| Formula | Space group | Method | Remark | Top optical phonon [cm⁻¹] |
|---|---|---|---|---|
| monoclinic La3AgO6 | #10 | MACE-MPA-0 (machine-learned potential) | without LO-TO splitting | 568 |
| monoclinic Sc6GeSe2S3 | #12 | PET-OMat-S (machine-learned potential) | without LO-TO splitting | 306 |
| tetragonal BaYAg2 | #123 | PET-OMAD-S (machine-learned potential) | without LO-TO splitting | 132 |
| trigonal CoNi3Cu2 | #156 | GGA-PBEsol | without LO-TO splitting | 302 |
| tetragonal Zr4CoPt | #97 | EAM (force field) | without LO-TO splitting | 234 |
| RhPtPd2Ga2 | Pmc21 | PET-MAD-S 1.6 (machine-learned potential) | without LO-TO splitting | 236 |
| hexagonal CoIn8 | #189 | PET-OMat-S (machine-learned potential) | without LO-TO splitting | 154 |
| Zr6MoRh | I4/mmm | PET-OMAD-S (machine-learned potential) | without LO-TO splitting | 193 |
| cubic MgZrPdCu | #216 | PET-OMat-S (machine-learned potential) | without LO-TO splitting | 256 |
| orthorhombic Ag2AlF5 | #71 | GGA-PBEsol | without LO-TO splitting | 578 |
| tetragonal Zr4NbN4 | #87 | GGA-PBEsol | without LO-TO splitting | 583 |
| rhombohedral Pt3TeSe5 | #146 | rVV10 | without LO-TO splitting | 197 |